First-principles data

| Crystal | Space group | Functional | Result |
|---|---|---|---|
| cubic Pt3In7 | Im-3m | DFT (r2SCAN) | number of electrons in occupied 5d states per Pt atom 9.0; Pt 5d-band center vs. EF (occupied states) -3.60 eV; number of electrons in occupied 5s states per In atom 1.1; In 5s-band center vs. EF (occupied states) -5.49 eV; number of electrons in occupied 5p states per In atom 1.9; In 5p-band center vs. EF (occupied states) -3.63 eV |
| hexagonal ZrV2B6 | P6/mmm | DFT (r2SCAN) | number of electrons in occupied 4d states per Zr atom 3.1; Zr 4d-band center vs. EF (occupied states) -4.51 eV; number of electrons in occupied 3d states per V atom 3.8; V 3d-band center vs. EF (occupied states) -2.75 eV; number of electrons in occupied 2p states per B atom 2.5; B 2p-band center vs. EF (occupied states) -5.48 eV |
| LiPd2Pb | Fm-3m | DFT (r2SCAN) | number of electrons in occupied 4d states per Pd atom 9.5; Pd 4d-band center vs. EF (occupied states) -2.93 eV; number of electrons in occupied 6s states per Pb atom 1.5; Pb 6s-band center vs. EF (occupied states) -9.38 eV; number of electrons in occupied 6p states per Pb atom 2.8; Pb 6p-band center vs. EF (occupied states) -3.31 eV |
| La2Rh5Sb2 | P4/mmm | DFT (r2SCAN) | number of electrons in occupied 5d states per La atom 2.1; La 5d-band center vs. EF (occupied states) -2.62 eV; number of electrons in occupied 4f states per La atom 0.2; La 4f-band center vs. EF (occupied states) -1.78 eV; number of electrons in occupied 4d states per Rh atom 8.4; Rh 4d-band center vs. EF (occupied states) -2.17 eV |